Q: What does an optimally tuned hybrid (PBE-based, with a spin-orbit correction) give for MgZnSe2 (Pmn21)?
A: The theoretical band gap indirectness (E_dir − Eg) from the optimally tuned hybrid is 0.00 eV.